DFT results

At the DFT-PBEsol level, BGaP2 (#115) shows a stiffness matrix element C33 of 228.2 GPa, a stiffness matrix element C44 of 100.7 GPa, a Poisson's ratio (Voigt–Reuss–Hill average) of 0.211, a Vickers hardness predicted by an empirical model of 12.68 GPa, an aggregate compressional wave velocity VP of 7.740 km/s and a polycrystalline transverse sound velocity of 4.686 km/s.
At the DFT-PBEsol level, ScGaN2 (#156) shows an arithmetic mean of the Voigt and Reuss shear moduli of 57.91 GPa, a Young's modulus (Voigt–Reuss–Hill average) of 154.7 GPa, a stiffness matrix element C11 of 257.6 GPa, a stiffness matrix element C12 of 119.3 GPa and a stiffness matrix element C13 of 118.8 GPa.